* Sn₃S₂Se in C2/c: GGA-PBEsol energy per atom referenced to the Immm atomic arrangement -0.549 meV per atom
* Ge₃SiO₈ in Cmmm: rigid-ion Morse (force field) energy per atom referenced to the Immm atomic arrangement -1.157 meV per atom
* Sn₃GeO₈ in Pmmm: PW91 (remark: doubtful: it includes the strain energy of another functional's geometry) energy per atom referenced to the Immm atomic arrangement 16.94 meV per atom
* Sc2AlN3 in C2/c: GGA-PBEsol (remark: doubtful: it includes the strain energy of another functional's geometry) energy per atom referenced to the Immm atomic arrangement 3.139 meV per atom
* Sc2InN3 in C2/c: optB88-vdW (remark: doubtful: it includes the strain energy of another functional's geometry) energy per atom referenced to the Immm atomic arrangement -0.086 meV per atom
* TaBi₂SbO₈ in Pmmm: r²SCAN energy per atom referenced to the Immm atomic arrangement -18.48 meV per atom
* SnSi₃O₈ in Pmm2: GGA-PBEsol (remark: doubtful: it includes the strain energy of another functional's geometry) energy per atom referenced to the Immm atomic arrangement 19.14 meV per atom
* PdLi₂O₂ in C2/m: r²SCAN (remark: doubtful: it includes the strain energy of another functional's geometry) energy per atom referenced to the Immm atomic arrangement 258.0 meV per atom
* SnGeSi₂O₈ in Cmmm: rigid-ion Morse (force field) energy per atom referenced to the Immm atomic arrangement -6.799 meV per atom
* Zr₂HfN₃ in C2/m, C2/m order: r²SCAN (remark: doubtful: it includes the strain energy of another functional's geometry) energy per atom referenced to the Immm atomic arrangement -3.103 meV per atom
* Sn₃SiO₈ in Cmmm, Pmmm order with 50% unlike pairs: LDA (remark: doubtful: it includes the strain energy of another functional's geometry) energy per atom referenced to the Immm atomic arrangement -14.48 meV per atom
* Co2NiSi6 in C2/c: MACE-MPA-0 (machine-learned potential) energy per atom referenced to the Immm atomic arrangement 0.583 meV per atom